Compound; Symmetry; Case; Theory; Remark; Result
Ag2La3Zn; P4/mmm; -; PET-OMAD-S (machine-learned potential); doubtful: it relaxed to a cell whose proportions differ from the given one's by over 8%; "C44 21.30 GPa; Hill-averaged Poisson ratio 0.392"
Fr2Se; -; (110) slab, ≈15 Å thick, Fr → Cs substitution at the outermost Fr sites; HSE06; -; conduction band minimum below the vacuum level 1.51 eV
Hf2VN3; P-3m1; (10-10) surface, 8.1 Å film; PBEsol; doubtful; near-Fermi-level density of states (DOS, window half-width ≈ 0.2 eV) 0.492 states/eV per atom
ordered Mg0.5Zn0.5S (11-20) surface; P3m1; d_slab = 5.8 Å; PBEsol+D3; -; conduction band minimum below the vacuum level 3.28 eV
O3-CoNaO2 (11-20) surface; R-3m; d_slab = 4.3 Å; r2SCAN; doubtful: the run may have ended in a false, metastable or unconverged electronic or spin state; net magnetic moment μ 1.00 μB/atom
SiO2; C2/c; Br substituting for O (site 1 of 3), 4.17% Br; HSE06; -; "average distance from the impurity site to the 2 nearest atoms 2.499 Å; ΔV_atom/V_atom 6.408 %"
MgCd2Zn3Te6; Pm; Hg substituting for Zn (site 3 of 3), 1 in 12; SevenNet-0 (machine-learned potential); -; ΔE_sub 0.59 eV
B2Mo3; P4/mbm; substitutional Mg on the Mo site (Mg_{Mo}) (12-fold site), 1 out of 18; PET-MAD-S 1.6 (machine-learned potential); -; ΔE_sub 0.36 eV
PbPo; Fm-3m; -; HSE06; doubtful: it includes the strain energy of another functional's geometry; enthalpy of formation -0.35 eV/atom
Ag2O6TeZn2 (010) surface; C2/m; d_slab = 4.6 Å; r2SCAN+D3(BJ); -; ionization potential 5.38 eV
As2Ga5InP4; C222; substitutional Zn on the Ga site (Zn_{Ga}) (site 1 of 3), 1 out of 10; HSE06; doubtful: it includes the strain energy of another functional's geometry; ΔE_sub 1.18 eV
InMoO4 (010) surface; Cmmm; d_slab = 13.6 Å; r2SCAN; -; largest atomic spin magnetic moment 0.682 μ_B